Computed values

formula  space group  case  functional  result
LaLuO3  Pnma  +2% uniaxial strain along [100]  GGA-PBEsol  lowest optical phonon at the zone centre (negative if imaginary) 71.20 cm⁻¹; mean electronic relative permittivity 4.778; long-wavelength refractive index (mean over directions) 2.186
In3BNSb3  R3m  -  GGA-PBEsol  lowest optical phonon at the zone centre (negative if imaginary) 23.89 cm⁻¹